DFT results

r2SCAN meta-GGA run on Ag2CoSiTe4 (I-42m) finished: net moment = 0.37 μB per atom
HSE06 hybrid DFT run on stibivanite (Sb2VO5) (C2/c, no. 15), FM finished: largest spin moment on one atom = 1.053 μB
DFT (PBEsol) run on tetragonal Fe4Ni2GaSn (P-4m2, no. 115) finished: density = 9.006 g/cm³, mean distance to the nearest neighbour = 2.484 Å, lattice constant a = 4.043 Å, lattice constant c = 5.968 Å, mean distance from the Sn site to its 14 nearest neighbours = 2.710 Å
WC run on MnV2S2Se2 (C2/m), spins parallel (remark: doubtful) finished: volume = 16.7 Å³ per atom
r2SCAN meta-GGA run on tetragonal Y4AuZn (P4/mmm, no. 123), +2.4% biaxial strain parallel to (001), zero out-of-plane strain finished: mean distance to the nearest neighbour = 3.111 Å, shortest distance from Zn to its first shell of neighbours = 3.104 Å, longest distance from Zn to its first shell of neighbours = 3.104 Å
HSE06 hybrid DFT run on tetragonal RhCo3Ni2Ga6 (I4/mmm, no. 139), +3% isotropic strain within the (110) plane finished: theoretical band gap = 0.00 eV
DFT (PBEsol) run on PbMgSn3Se2Te3 (Amm2), +0.5% biaxial strain in the (001) plane finished: mean in-plane stress, positive in tension = 0.669 GPa
LAK run on tetragonal Y2ZrIr3 (P4/mmm, no. 123), +2% isotropic strain within the (001) plane (remark: doubtful) finished: density of states within about 0.2 eV of the Fermi level = 0.585 states/eV per atom
BEEF-vdW run on W3MoSi2 (Fmm2), +1% uniaxial strain along [100] finished: density of states within about 0.2 eV of the Fermi level = 0.649 states/eV per atom, energy relative to the unstrained cell = 1.430 meV/atom, uniaxial stress, positive in tension = 3.076 GPa
HSE06 hybrid DFT run on monoclinic Pb3Be3S2Se4 (Cm, no. 8), [010] axis strained uniaxially by +1.5% (remark: doubtful: the k-mesh, or the interpolation on it, may be too coarse) finished: reflectance at 589 nm = 26.71 %, refractive index at 589 nm = 3.131, extinction coefficient at 589 nm = 0.155
r2SCAN meta-GGA run on monoclinic Sr2Ti3O8 (C2/m, no. 12) finished: onset of strong absorption (10 per μm) = 3.813 eV, reflectance at 589 nm = 14.92 %, refractive index at 589 nm = 2.259, extinction coefficient at 589 nm = 0.000, refractive index at 193 nm = 2.489, extinction coefficient at 193 nm = 0.958
r2SCAN+rVV10 run on triclinic PdP2F12 (P-1, no. 2) finished: volume = 11.5 Å³ per atom